{"compound": "cubic NaIn", "space_group": "Pm-3m", "method": "PET-OMat-S (machine-learned potential)", "alloy formation energy referenced to the Im-3m phases of sodium and indium [meV per atom]": -75.97}